DFT results

With r2SCAN, we obtain for NbRb₂O₃ in C2/m a G-modulus of 24 GPa and a Young's modulus E of 63 GPa.
With r²SCAN+rVV10, we obtain for La7BiO12 in P3m1 a G-modulus of 44 GPa and a Young's modulus E of 118 GPa.
Calculations on nickel metavanadate in P2/m with r²SCAN+U yield a G-modulus of 24 GPa and a Young's modulus E of 62 GPa.
Calculations on Zn₄Li₃SbS₈ in P4̄ with r2SCAN yield a G-modulus of 23 GPa and a Young's modulus E of 59 GPa.
With LDA, we obtain for molybdenum monocarbide in I4₁md a G-modulus of 267 GPa and a Young's modulus E of 653 GPa.
With PBEsol, we obtain for lanthanum dysprosium oxide in Pnma a G-modulus of 65 GPa and a Young's modulus E of 169 GPa.
Calculations on Ga₁₆PdNi₇S₃₂ in C2/m with r²SCAN+rVV10 yield a G-modulus of 27 GPa and a Young's modulus E of 67 GPa.
With r2SCAN, we obtain for MgZrN2 in P3m1 a G-modulus of 73.8 GPa and a Young's modulus E of 194 GPa.
With r2SCAN, we obtain for Al₄RhRu₃Sc₂ in Amm2 a G-modulus of 92 GPa and a Young's modulus E of 232 GPa.
Calculations on PtPdCo in P3m1 with r2SCAN yield a G-modulus of 86 GPa and a Young's modulus E of 228 GPa.
With r²SCAN+U, we obtain for CdNi₁₂O₁₆H₁₀F₄ in C2/m a G-modulus of 36 GPa and a Young's modulus E of 95 GPa.
With PBEsol, we obtain for OsLa₂O₅ in I4/m a G-modulus of 58 GPa and a Young's modulus E of 154 GPa.
With r2SCAN, we obtain for Na5TlCo2Hf2V6O24 in C2/c a G-modulus of 40 GPa and a Young's modulus E of 102 GPa.
With PBEsol, we obtain for GaNi₃Si₅ in Imm2 a G-modulus of 69 GPa and a Young's modulus E of 181 GPa.
With r²SCAN+rVV10, we obtain for Sr2La2Bi3 in I213 a G-modulus of 22 GPa and a Young's modulus E of 56 GPa.
Calculations on Ba2RhPd in R-3m with r2SCAN yield a G-modulus of 7 GPa and a Young's modulus E of 18 GPa.